First-principles data

Within r2SCAN+rVV10, trigonal WMo2Br12 (P-31m) is found to have a magnetic moment of 0.0 μB/atom. Within r2SCAN, trigonal Rh4Ir (P-3m1) is found to have a density of 14.49 g/cm³, a cohesive energy of 5.77 eV/atom and a states at Fermi level of 1.28 per eV per atom. Within r2SCAN, tetragonal Li2MgSiO4 (I-4) is found to have a density of 2.64 g/cm³, an energy above competing phases of 24 meV/atom and a cohesive energy of 5.40 eV/atom. LuFeCo5P4 (Amm2) was studied in r2SCAN, where its bulk modulus equals 213 GPa. As measured, PdO (P42/mmc) has an optical gap of 0.6 eV (298 K, diffuse reflectance). palladinite (PdO) was studied in HSE06, where its band gap by HSE06 equals 0.90 eV. Within r2SCAN+rVV10, monoclinic VReO6 (Pc) is found to have a formation energy of -2.0 eV/atom. Within PBE, NdAuGe (P63mc) is found to have a density of 10.00 g/cm³, an energy above competing phases of -87 meV/atom and a states at Fermi level of 0.23 per eV per atom. Within HSE06, monoclinic ordered NaGe0.5Si0.5 (C2/c) is found to have a theoretical least direct gap of 1.46 eV. Within r2SCAN+rVV10, Zr5ZnSb3 (P63/mcm) is found to have a theoretical band gap of 0.0 eV. Within HSE06, trigonal MgAl3TiN5 (P3m1) is found to have a formation energy of -1.4 eV/atom. tetragonal NaGdTiO4 (P4/nmm) was studied in r2SCAN, where its largest atomic moment equals 6.84 μB, its magnetisation equals 0.00 T and its lead of parallel spins over the best other order equals -2 meV per magnetic atom. Within r2SCAN+U, orthorhombic Mn2VO6 (Pbcn) is found to have a density of 4.95 g/cm³, an energy above competing phases of 48 meV/atom and a states at Fermi level of 0.23 per eV per atom.